DFT results

## initially bare α-MoO3(010), after adsorbing 10.8 HF per nm², reaction HF(g) → HF(surface, split or whole), 1.29 nm² cell
RPBE//r2SCAN+rVV10 results
remark: not checked against measurements; a rebuilt layer, which a real surface needn't reach; the slab may be too thin
average ΔE of reaction over the coverage range from zero to the present coverage: -0.23 eV
average reaction energy from 7.0 per nm² to this coverage: -0.14 eV

## hcp Ru, Cu-vacancy complex (CuRu–VRu), minimum-energy geometry along the jump path
RPBE results
remark: the same calculation in PBEsol missed its lab check
lowest principal value of the force dipole tensor (positive when it dilates the crystal): -10.3 eV
second-largest principal component of the elastic dipole tensor (positive if the defect expands the lattice): -8.4 eV
largest principal value of the elastic dipole tensor (positive for lattice expansion): -7.1 eV

## gaseous CoOF, name: fluorooxocobalt
CCSD(T)//ωB97X-D3(BJ) results
remark: not checked against measurements
vertical IE: 11.89 eV
electron affinity at the fixed neutral geometry: 2.61 eV
electron affinity E(optimized neutral) − E(optimized anion): 2.62 eV
E(neutral) − E(anion) at the anion's equilibrium geometry: 2.72 eV

## the gas-phase ion-pair formation e⁻ + SnMe(CF3) → Sn(CF3)⁺ + CH3⁻ + e⁻
r2SCAN-D4//ωB97X-D3(BJ) results
remark: not checked against measurements
thermochemical threshold at 0 K: 10.16 eV

## the reaction CH3OH* + F* → CH3O* + HF* on Rh(111)
RPBE//rev-vdW-DF2 results
remark: not checked against measurements
reaction energy with each species adsorbed separately: -0.09 eV

## Ir [Fm-3m], freestanding 0.67 nm (111) film, 3-atomic-layer slab, ordered H adsorption on the top side at a coverage of 7.8 × 10¹⁴ atoms/cm², conduction along [10-1] at 300 K
PBEsol + non-self-consistent spin-orbit coupling on rescaled r2SCAN geometries results
remark: not checked against measurements
width-normalized ballistic conductance: 12.0 G₀/nm
ballistic conductance normalised to cross-sectional area: 1.40 ×10¹⁵ S/m²
ballistic G/A as a fraction of the bulk value: 0.720
conductivity relative to bulk at the same constant relaxation time: 0.493
ballistic conductance ratio G/G_clean (same crystallographic direction): 0.691

## bare TiN(100) versus amorphous SiO2 with 4.1 OH per nm², initial uptake of RuO4 after the inhibitor butylamine (100 Pa; a full layer wherever it stays), p_precursor = 10 Pa
transition-state theory on rev-vdW-DF2//r2SCAN+rVV10 (no better than guessing on published processes) results
remark: this method missed its lab check on sticking probabilities; first steps on ideal surfaces, not a film's selectivity; one patch of a glass that a learned potential made; the limits are for a further step that takes 1 s or no time; the slab has a lower form; this approach missed its lab check on selectivity; uptake on TiN(100) is rough
log₁₀ of uptake rate on TiN(100) over SiO2 (lower limit, 150 °C): 12.2
log₁₀ of uptake rate on TiN(100) over SiO2 (lower limit, 250 °C): 10.7
log₁₀ of uptake rate on TiN(100) over SiO2 (lower limit, 350 °C): 9.6
log10 of the TiN(100)/SiO2 uptake rate ratio, upper limit, at 150 °C: 24.7
log10 of the TiN(100)/SiO2 uptake rate ratio, upper limit, at 250 °C: 23.1
log10 of the TiN(100)/SiO2 uptake rate ratio, upper limit, at 350 °C: 21.9

## a-InGaZnO4 at a low density of 5.53 g/cm³, O atom (bonded to 2 Ga and 1 Zn; 3.41 Å from the defect) at interstitial H (charge -1; as a hydroxyl; nearest metals Zn at 2.3 Å, In at 2.5 Å, In at 2.6 Å, In at 3.0 Å and Ga at 3.5 Å)
HSE06 on r2SCAN geometries results
remark: such values missed their lab check; a learned potential made the glass; metals trap two of the electrons, and in HSE06 such forms are almost never as stable as charge +1; includes a lasting rearrangement of the glass
C_Q (e²qQ/h) of ¹⁷O: 5.49 MHz

## gas-phase reaction Al(nPr)Cl2 → AlHCl2 + propene
transition-state theory on r2SCAN-D4//PBE0-D3(BJ) results
remark: not checked against measurements; the saddle lies below the separated products
log10[k∞(200 °C)/s⁻¹]: -0.8
log10[k∞(300 °C)/s⁻¹]: 1.5
log10[k∞(400 °C)/s⁻¹]: 3.2

## SiO2 (amorphous, dried, strained and exposed Si, free OH: 1.4/nm²), C atom (bonded to 2 H, C and Ru) of intact adsorbed (2,4-dimethylpentadienyl)(ethylcyclopentadienyl)ruthenium, surface coverage 0.69 nm⁻²
PBEsol ΔSCF on r2SCAN+rVV10 geometries results
remark: its lab check passed, but had no case like this; one small patch, and a learned potential made the glass; the surface is metastable, as it has a lower form
C 1s core-level binding energy (CLBE, from the surface's pre-adsorption vacuum level, aligned to one measured peak): 290.45 eV

## otherwise H-covered 4H-SiC(0001) with bilayer steps, reaction Al(CH3)3(g) → Al(CH3)2* + CH3* (dissociative adsorption; Al(CH3)2 goes to the C atom and CH3 to the Si atom) at an atom of a step's edge and a top atom bonded to it (bare C and bare Si), 2.62 nm² cell
HSE06-D3(BJ)//r2SCAN+rVV10 results
remark: not checked against measurements
overall reaction energy, from the separated reactants to the product: -3.74 eV

## Pd_Se in free-standing monolayer penta-PdSe2
dielectric-dependent range-separated hybrid r2SCAN results
q at E_F = E_VBM + E_g/2: 0.00 e
maximum stable defect charge q_max: 0.00 e
most negative stable charge state: -1 e

## polar orthorhombic (Pca21) HfO2 with In on 6.25% of the cation sites and compensating vacancies on 1.56% of the O sites, (111) film, -2% biaxial strain, one Hf30In2O63 SQS
r2SCAN results
remark: not checked against measurements
cell parameter a: 5.209 Å
unit-cell parameter b: 5.005 Å
c-axis length: 5.047 Å

## RuSc2Si2 [C2/m], structure optimized with r2SCAN, axes chosen so that a > c > b
PBEsol + Boltzmann transport with a constant mean free path results
remark: the same calculation in r2SCAN missed its lab check; so anisotropic that a polycrystal's value can lie far from the mean
1/(e·abs(mean R_H)) at 295 K: 7.99 ×10²² cm⁻³
carrier Hall mobility normalised to a mean free path of 1 nm at 295 K: 0.293 cm2/V·s

## ZB GaAs, interstitial Ta atom (Ta_i)
DD-RSH-CAM results
remark: a lower state may be missing; this method missed its lab check on levels
PL FWHM (300 K, hole capture, initial charge +1): 0.25 eV

## intermediate in the aqueous cleavage of the Si-O bond of Si(OH)2-O in the ring Si(OH)2O(Si(OH)2O)2 (a cluster model of strained SiO2) by water, 3 further explicit waters, in pure water, associative path; at this point: adduct
B3LYP-D4/C-PCM results
d(Si–O) for the bond to the leaving group: 1.696 Å

## non-crystalline In-Ga oxide of metal composition In:Ga = 1:2, O atom (bonded to 2 In and 2 Ga; 2.73 Å from the defect) at an O vacancy holding two H (charge 0; as two H on metals; the missing O was bonded to 4 Ga; nearest metals Ga at 1.6 Å, Ga at 2.1 Å, Ga at 2.3 Å, Ga at 2.3 Å and Ga at 3.2 Å)
HSE06 on r2SCAN geometries results
remark: such values missed their lab check; a learned potential made the glass
C_Q (e²qQ/h) of ¹⁷O: -1.73 MHz

## the gas-phase dissociative ionization e⁻ + MoMeF4 → MoMeF3 + F⁺ + 2 e⁻
CCSD(T)//ωB97X-D3(BJ) results
remark: not checked against measurements
thermochemical threshold at 0 K: 21.43 eV

## AlN(10-10) passivated with one NH2 group on every outermost Al and one H atom on every outermost N, band of the symmetric N-H stretch of weakly hydrogen-bonded NH2 bonded to Al (6 modes per cell) at the reacting site before the step N-H* + HfCl4 → N-HfCl3* + HCl, supercell cross-section 0.9 nm²
rev-vdW-DF2 results
mean length of the bonds involved in the stretch: 1.025 Å

## *CH3CHO + *O → *CH3CO + *OH on W(110)
RPBE//rev-vdW-DF2 results
E_TS − E_IS, with the reactants adsorbed separately as the initial state: 1.60 eV

## ion-pair production in the gas phase (e + MoHF3 → MoF3⁺ + H⁻ + e)
B2GP-PLYP-D3(BJ)//ωB97X-D3(BJ) results
remark: not checked against measurements
thermochemical threshold at 0 K: 11.37 eV

## α-Al2O3 [R-3c], interstitial N, charge +1, spin 1, about C1 symmetry, nucleus: Al with 5 O at 1.78 to 2.00 Å and 1 N at 1.90 Å, 1.9 Å from the atom with the most spin
DD-PBE0 on HSE06 geometries results
remark: a lower, rearranged state exists; the ground state is unsure; the sign means little, as η is near 1
²⁷Al C_Q: -6.23 MHz

## amorphous HfO2 sandwiched between TiN(001) electrodes with 5.2 additional O atoms/nm², O atom (bonded to 1 H at 0.97 Å, 1 Ti at 2.20 Å and 2 Hf at 2.33 to 2.35 Å; bonded to the added H; 2.1 Å into the amorphous HfO2 from the electrode's outer plane) at H on O's site (2.6 Å into the amorphous HfO2 from the electrode's outer plane) in a stack
r2SCAN ΔSCF results
remark: atoms' shifts narrowly missed their lab check; one small model of the interface; the stack has a lower, rebuilt form; atoms move off their sites
ΔE_B(O 1s) relative to the same atom in the defect-free system: 2.20 eV

## aqueous conversion of [Fe(C6H4O2)(OH)(H2O)3] (distorted octahedral, sextet, ligand bound by 2 phenolic O) to [Fe(C6H4O2)(OH)(H2O)2] (trigonal bipyramidal, sextet, ligand bound by 2 phenolic O), balanced by liquid water; ligand, in any protonation state: catecholate
LC-ωPBE-D3(BJ)/SMD//B3LYP-D4 with no outer waters results
remark: not checked against measurements
change in standard Gibbs free energy at 25 °C: -6.1 kJ/mol